Q: What does r2SCAN+rVV10 give for the rhombohedral SrNiF6(11-20)/rhombohedral CuRhO2(01-12) interface?
A: The interfacial work of separation is 1.58 J/m^2, the shortest interfacial contact distance is 2.01 Å and the interface dipole is 2.57 eV.

Task: estimate the r2SCAN+rVV10 result for the cubic NbN(100)/hexagonal TaSi2(0001) interface.
Answer: interfacial work of separation 2.76 J/m^2, shortest interfacial contact distance 2.31 Å and work function difference (NbN minus TaSi2) -1.29 eV

Q: What does r2SCAN+rVV10 give for Imm2 Cu2GeTe3(010) on C2/c SrSiO3(100), fit 2 (remark: this method failed a lab check: work of separation)?
A: The interfacial work of separation is 0.556 J/m^2.

Q: What does r2SCAN+rVV10 give for the orthorhombic FeAl3Si2(100)/orthorhombic AuSn4(001) interface?
A: The interfacial work of separation is 1.53 J/m^2, the shortest interfacial contact distance is 2.46 Å and the work function difference (FeAl3Si2 minus AuSn4) is 0.311 eV.

Q: What does r2SCAN+rVV10 give for Pm-3m Ti3InN(100) on Pm-3m BaNbO3(100)?
A: The interfacial work of separation is 4.18 J/m^2, the shortest interfacial contact distance is 2.02 Å and the work function difference (Ti3InN minus BaNbO3) is 1.09 eV.

Q: What does r2SCAN+rVV10 give for the rhombohedral Y6WO12(01-12)/tetragonal PtS(110) interface?
A: The interfacial work of separation is 1.16 J/m^2, the shortest interfacial contact distance is 2.00 Å and the interface dipole is -1.82 eV.

Task: estimate the r2SCAN+rVV10 result for the tetragonal NbAs(103)/orthorhombic Sr2GeSe4(010) interface (remark: this method failed a lab check: work of separation).
Answer: interfacial work of separation 0.621 J/m^2

Q: What does r2SCAN+rVV10 give for the cubic LaMg2(110)/rhombohedral RbTbS2(10-14) interface (remark: this method failed a lab check: work of separation)?
A: The interfacial work of separation is 0.807 J/m^2.